- Zn2SnO4 (P4122) with Ti/(Ti+Zn) = 3.12% (7.7×10²⁰ cm⁻³), periodic supercell, dopant charge state q = 0, site next to 6 O, undoped r2SCAN cell parameters, SOC not included: TASK on r2SCAN geometries (remark: not checked against measurements) εF − εc 0.887 eV
- ZnSe (F-43m) with Ga on 1.56% of the Zn sites (3.4×10²⁰ cm⁻³), periodic array of neutral dopants, at the undoped r2SCAN lattice, no spin-orbit coupling: DFT (r2SCAN) (remark: not checked against measurements) Fermi level position above the CBM (pristine host, same electron density, compensating jellium) 0.878 eV
- Ga-doped wurtzite CdS (P6₃mc) with 6.25% of the Cd sites replaced by Ga (1.2×10²¹ cm⁻³), non-SOC calculation, ordered array of charge-neutral dopants, undoped r2SCAN+rVV10 cell parameters: LAK on r2SCAN geometries (remark: not checked against measurements; the Fermi level is uncertain) εF − εc 1.235 eV
- Br-substituted cubic ZnS (F-43m) ([Br] = 8.0×10²⁰ cm⁻³, 3.12% of S sites), periodic charge-neutral doping, pristine r2SCAN lattice constants, SOC not included: LAK on r2SCAN geometries (remark: not checked against measurements) εF − εc for rigid undoped-host bands at matched electron concentration 0.923 eV, Fermi-level DOS of the undoped crystal in the rigid-band approximation (RBA) at the same electron density n 3.3e+21 per eV per cm³
- GaAlAs2 (P-4m2) containing 1.4×10²¹ S atoms/cm³ in place of 6.25% of the As atoms, non-SOC calculation, ordered alloy host at its undoped r2SCAN lattice constants, periodic neutral impurity array: LAK on r2SCAN geometries (remark: not checked against measurements; the sampled k-points may miss some valleys) Fermi level position above the CBM (pristine host, same electron density, compensating jellium) 0.496 eV
- cubic BN (F-43m) with Ge on 6.25% of the B sites (5.3×10²¹ cm⁻³), periodic array of neutral dopants, at the undoped r2SCAN lattice, no spin-orbit coupling: HSE06 on r2SCAN geometries (remark: not checked against measurements; the Fermi level is uncertain) εF − εc 1.234 eV
- wz-CdSe (P6_3mc) with 2.78% I substitution on the Se sublattice, 4.9×10²⁰ cm⁻³, non-SOC calculation, ordered array of charge-neutral dopants, undoped r2SCAN+rVV10 cell parameters: TASK on r2SCAN geometries (remark: not checked against measurements) εF − εc for rigid undoped-host bands at matched electron concentration 0.955 eV, Fermi-level DOS of the undoped crystal in the rigid-band approximation (RBA) at the same electron density n 1.1e+21 per eV per cm³
- Si-doped GaP (F-43m, 7.7×10²⁰ cm⁻³, 3.12% of Ga sites substituted), periodic charge-neutral doping, pristine r2SCAN lattice constants, SOC not included: HSE06 on r2SCAN geometries (remark: not checked against measurements; the sampled k-points may miss some valleys) εF − εc 0.224 eV
- GaAlAs2 (P-4m2) containing 1.4×10²¹ Si atoms/cm³ in place of 12.5% of the Al atoms, non-SOC calculation, ordered alloy host at its undoped r2SCAN lattice constants, periodic neutral impurity array: HSE06 on r2SCAN geometries (remark: not checked against measurements; the sampled k-points may miss some valleys) εF − εc 0.457 eV
- cerium-doped R3m InGaZnO4 with a dopant concentration of 1.4×10²¹ cm⁻³ (11.1% of the zinc sites), layered Ga/Zn ordering, periodically repeated neutral impurities, r2SCAN lattice of the pure host crystal, spin-orbit coupling not included: HSE06 on r2SCAN geometries (remark: not checked against measurements; the Fermi level is uncertain) εF − εc 1.330 eV
- α-Ga2O3 (R-3c) with Sn at 6.25% of the Ga positions and a dopant density of 2.6 × 10²¹ /cm³, periodic charge-neutral doping, pristine r2SCAN lattice constants, SOC not included: TASK on r2SCAN geometries (remark: not checked against measurements) εF − εc for rigid undoped-host bands at matched electron concentration 1.726 eV, Fermi-level DOS of the undoped crystal in the rigid-band approximation (RBA) at the same electron density n 3.1e+21 per eV per cm³
- InGaZnO4:W (R3m) at a doping concentration of 4.9×10²⁰ cm⁻³ (4% of In replaced), separate Ga and Zn layers, neutral dopants (periodic supercell), pristine r2SCAN lattice, site symmetry 3m, spin-orbit coupling excluded: DFT (r2SCAN) (remark: not checked against measurements; dopant states pin the Fermi level, so the carrier count is an estimate) εF − εc for rigid undoped-host bands at matched electron concentration 0.659 eV, Fermi-level DOS of the undoped crystal in the rigid-band approximation (RBA) at the same electron density n 9.7e+20 per eV per cm³